Task: estimate the PET-OMat-S+D3(BJ) (machine-learned potential) result for ordered Sb2Se1.5Te1.5 (space group Pm) (remark: without LO-TO splitting).
Answer: highest phonon wavenumber at q = 0 (without LO–TO splitting) 204 cm^-1

Q: What does MACE-MPA-0 (machine-learned potential) give for TiMoN2 (space group P-3m1) (remark: without LO-TO splitting)?
A: The highest phonon wavenumber at q = 0 (without LO–TO splitting) is 547 cm^-1.

Task: estimate the PBE+D3(BJ) result for Se4SnZr (space group C2/m) (remark: without LO-TO splitting).
Answer: highest phonon wavenumber at q = 0 (without LO–TO splitting) 244 cm^-1

Q: What does PBE+D3(BJ) give for InGaSe2 (space group P63mc) (remark: without LO-TO splitting)?
A: The highest phonon wavenumber at q = 0 (without LO–TO splitting) is 266 cm^-1.